First-principles data

1. As-doped Si<sub>3</sub>Ge (P-4m2, 2.08% of Si sites substituted, 7.5×10²⁰ cm⁻³), ordered alloy, periodic array of neutral dopants, site beside 2 Si and 2 Ge, at the undoped r2SCAN lattice, site symmetry mm2, no spin-orbit coupling: LAK on r²SCAN geometries (remark: the same calculation in HSE06 missed its lab check; another form is close in energy, and other methods may prefer it; the sampled k-points may miss some valleys) optical effective mass (undoped host with as many electrons in jellium) 0.456 m_e, unscreened plasma energy (undoped host with as many electrons in jellium) 1.51 eV
2. pair of neutral Mg and Co atoms in vacuum, b = 0 trajectory on the lowest electronic state found, as a function of relative translational energy: scalar-relativistic ωB97M-V (remark: not checked against measurements) distance of closest approach (at 1 eV) 1.981 Å, distance of closest approach (at 3 eV) 1.739 Å, distance of closest approach (at 10 eV) 1.408 Å, distance of closest approach (at 30 eV) 1.127 Å, distance of closest approach (at 100 eV) 0.871 Å, distance of closest approach (at 300 eV) 0.642 Å
3. F-terminated α-Al<sub>2</sub>O<sub>3</sub>(0001) (10.2 F/nm²), ligand transfer F* + SiHCl(CH3)2 → Cl* + SiHF(CH3)2, which hands Cl to a top Al atom (originally bonded to 2 O and 2 F), simulation cell with a 1.37 nm² cross-section parallel to the surface: rev-vdW-DF2//r²SCAN+rVV10 (remark: not checked against measurements; the starting site has a lower form) adsorption energy before reaction (negative if bound) -0.63 eV, reaction energy (from the separated reactants to the separated products) -0.16 eV, reaction energy (from the separated reactants to the adsorbed products, before desorption) -0.66 eV, desorption energy of the gaseous product 0.50 eV
4. hcp Ru(11-20) with one adsorbed Ru atom per cell, cell cross-section parallel to the surface: 80 Å²: r²SCAN + Boltzmann transport (remark: this method missed its lab check) diffuseness 1 - p of electron scattering (share of drift momentum lost, 0 if specular) 0.804, added resistivity times thickness per surface of a thick film (averaged over current directions) 6.19 μΩ cm nm, added resistivity times thickness per surface of a thick film (current along [0001]) 3.34 μΩ cm nm, added resistivity times thickness per surface of a thick film (current along [1-100]) 9.04 μΩ cm nm, diffuse-scattering cross-section per defect 14.1 Å², rise in resistivity times thickness over the clean surface's, scaled to one defect per nm² 1.08 μΩ cm nm
5. gas-phase dissociative electron attachment e⁻ + MoO2Cl2(NHMe2) → MoO2Cl2⁻ + HNMe2: PBE0-D3(BJ)//ωB97X-D3(BJ) (remark: not checked against measurements) thermochemical threshold energy at 0 K -1.68 eV
6. O-covered TiN(111) (1 ML O in the sites the next N layer would occupy), 1/3 of the O carrying H, MoO2Br2 adsorbed, cell footprint 0.93 nm²: rev-vdW-DF2//r²SCAN+rVV10 (remark: not checked against measurements; crowded by its periodic images; the adsorbed molecule is an ion) molecular adsorption energy (negative if bound) -0.99 eV
7. H<sub>3</sub>O⁺-assisted cleavage of the Si–O bond by HF in water for the SiF<sub>3</sub>-OSi(OH)<sub>2</sub>F cluster model of SiO<sub>2</sub>, microsolvated by 3 additional H2O, c(preassociated etchant) = 1 mol/L, associative path: ωB97M-V/SMD//B3LYP-D4 (remark: this method missed its lab check) electronic energy of the reactant complex relative to the separated reactants -51.0 kJ/mol, electronic energy of the first transition state relative to the separated reactants (Si-F forms and H transfer) -43.1 kJ/mol, electronic energy of the first intermediate relative to the separated reactants (adduct) -69.0 kJ/mol, electronic energy of the second transition state relative to the separated reactants (Si-O forms) -46.6 kJ/mol, electronic energy of the second intermediate relative to the separated reactants (adduct) -57.3 kJ/mol, electronic energy of the third transition state relative to the separated reactants (H transfer) -51.0 kJ/mol
8. reaction CpH* → (Cp)* + H* on Si-terminated IrSi(011) (axes b < a < c): optB88-vdW//rev-vdW-DF2 (remark: not checked against measurements) reaction energy (each species adsorbed separately) 0.42 eV
9. gaseous Nb(OMe)2, name: dimethoxoniobium: ωB97M-V//ωB97X-D3(BJ) ground-state spin multiplicity 4
10. near-interface Si dangling bond (back bonds: 2 Si, 1 O) in HfO<sub>2</sub> on Si(001), 0.4 Å into the Si from interface 1, the upper (001) face of Si against HfO2, total charge 0, reaction: Si• + HF → Si-F + H: RPBE (remark: one path at one site in one model; the released atom ends up bonded, not free; an end point may not be fully relaxed; more than one step, with one saddle converged; the reactants have a lower arrangement; not checked against measurements) forward barrier 0.23 eV
11. wurtzite gallium nitride in P6<sub>3</sub>mc, No. 186, Ca on the Ga site next to P on the N site, charge state +1, C1 symmetry: RPBE at r²SCAN's lattice bond length P-N (at the defect) 1.836 Å
12. amorphous InGaZnO_x (In/Ga/Zn molar ratio 1/3/2), Ga atom (neighbours O at 1.87, 1.87, 1.92, 2.02 and 2.21 Å; nearest metal Zn at 2.91 Å; 2.2 Å from the defect) at interstitial H (charge 0; as H on metal; nearest metals Zn at 1.9 Å, In at 2.2 Å, Ga at 2.2 Å, Ga at 3.1 Å and Ga at 3.3 Å): LAK on r²SCAN geometries (remark: a learned potential made the glass; the structure isn't a minimum in HSE06; this form is never the stable one in HSE06) net s spin on the atom (in its PAW sphere) -0.007 electrons, net p spin on the atom (in its PAW sphere) -0.008 electrons, net d spin on the atom (in its PAW sphere) 0.001 electrons
13. aqueous [Au(NH<sub>3</sub>)<sub>2</sub>(OH)(H<sub>2</sub>O)]²⁺ ion, square-planar configuration, multiplicity 1: B3LYP-D4/C-PCM with no outer waters O-H bond length of the most positive H 0.977 Å, zero-point energy 309.9 kJ/mol, coordination number of Au 4
14. gaseous WOI, name: iodooxotungsten: r²SCAN-D4//ωB97X-D3(BJ) (remark: not checked against measurements; a ground state's spin is unsure; probably a little low, as the bonds to iodine come out too short) anion vertical detachment energy 1.62 eV
15. Ga-doped ZnO (P63mc, 1.39% of Zn sites substituted, 5.9×10²⁰ cm⁻³), neutral dopants in a periodic supercell, lattice constants fixed at the undoped r2SCAN values, 3m site symmetry: r2SCAN (remark: not checked against measurements) mean nearest-neighbor distance of Ga 1.872 Å, shortest nearest-neighbor distance of Ga 1.871 Å, longest nearest-neighbor distance of Ga 1.876 Å, displacement of Ga from the lattice site 0.00 Å, mean nearest-neighbor distance of the replaced atom in the undoped host 1.973 Å
16. pristine Cu(100), reaction SiMe3(NMe2) → SiMe3* + NMe2* (SiMe3(NMe2) = (dimethylamino)trimethylsilane), cell footprint 1.01 nm²: optB88-vdW//r²SCAN+rVV10 (remark: not checked against measurements) reaction energy (from the separated reactants to the adsorbed products) -0.41 eV